Within r2SCAN+rVV10, Ti(0001) deposited on Cu2O(111) (remark: this method failed a lab check: work of separation) is found to have a work of separation of 5.60 J/m².